Calculated properties

short-circuited RuAl/BaTiO3/RuAl (001) heterostructure with Ru-terminated RuAl and with BaTiO3 in the tetragonal P4mm phase, 16 cation planes thick, ending in TiO2 below and BaO above, CsCl-type RuAl strained to fit the film, abrupt single-domain model, polarized toward the top interface / PBEsol on r²SCAN+rVV10 geometries (remark: not checked against measurements; the electrode is strained by up to 5.9%; carriers spilled into the film in r2SCAN+rVV10, so barriers and fields reflect a pinned band edge, not the interface) / out-of-plane electric field Ez inside the film (negative if antiparallel to P): -2.0 MV/cm
a shorted capacitor of tetragonal (P4mm) BaTiO3 (001) between SrO-ended SrVO3(001) electrodes, 17 cation planes thick, ending in TiO2, cubic perovskite SrVO3 strained to fit the film, abrupt single-domain model / RPBE on r²SCAN+rVV10 geometries (remark: not checked against measurements; sensitive to spin; carriers spilled into the film in r2SCAN+rVV10, so barriers and fields reflect a pinned band edge, not the interface) / out-of-plane electric field Ez inside the film (negative if antiparallel to P): -1.7 MV/cm
tetragonal PbTiO3(001) film (space group P4mm) between two short-circuited SrO-terminated SrRuO3(001) electrodes, tFE = 25 cation layers, TiO2-terminated, cubic perovskite SrRuO3 strained to the FE lattice, sharp interfaces, single domain / RPBE on r²SCAN+rVV10 geometries (remark: not checked against measurements; sensitive to spin; carriers spilled into the film in r2SCAN+rVV10, so barriers and fields reflect a pinned band edge, not the interface) / out-of-plane electric field Ez inside the film (negative if antiparallel to P): -3.6 MV/cm
(001)-oriented polar orthorhombic HfO2 (space group Pca2_1) between short-circuited (110)-oriented niobium electrodes, 8-cation-layer film, bcc-Nb strained to the film lattice, abrupt monodomain model, polarization referenced to the cubic fluorite phase / RPBE on r²SCAN+rVV10 geometries (remark: not checked against measurements) / out-of-plane electric field Ez inside the film (negative if antiparallel to P): 1.3 MV/cm
parallel-plate capacitor of wurtzite-type Al0.67Sc0.33N(0001) with both Al(111) plates grounded, 8 cation planes thick, ordered alloy with zigzag chains of the rarer cation, fcc Al strained to fit the film, abrupt single-domain model, with 1/3 N removed for each outermost cation at its top interface, polarized away from the top interface / LDA on r²SCAN+rVV10 geometries (remark: not checked against measurements) / out-of-plane electric field Ez inside the film (negative if antiparallel to P): 1.7 MV/cm
shorted BaTiO3-based FeCAP (P4mm phase, (001) orientation) with Fe(001) electrodes, tFE = 17 cation layers, BaO-terminated, BCC Fe strained to the ferroelectric's lattice, sharp interfaces, single domain / r²SCAN+rVV10 (remark: not checked against measurements; sensitive to the k-mesh; carriers spilled into the film in r2SCAN+rVV10, so barriers and fields reflect a pinned band edge, not the interface) / out-of-plane electric field Ez inside the film (negative if antiparallel to P): 0.1 MV/cm
a shorted capacitor of tetragonal (P4mm) BaTiO3 (001) between Ir(001) electrodes, 17 cation planes thick, ending in TiO2, fcc Ir strained to fit the film, abrupt single-domain model / RPBE on r²SCAN+rVV10 geometries (remark: not checked against measurements; carriers spilled into the film in r2SCAN+rVV10, so barriers and fields reflect a pinned band edge, not the interface) / out-of-plane electric field Ez inside the film (negative if antiparallel to P): -1.9 MV/cm
shorted BaTiO3-based FeCAP (P4mm phase, (001) orientation) with Au(001) electrodes, 17 cation planes thick, ending in BaO, fcc Au strained to fit the film, abrupt single-domain model / PBEsol on r²SCAN+rVV10 geometries (remark: not checked against measurements) / out-of-plane electric field Ez inside the film (negative if antiparallel to P): -1.3 MV/cm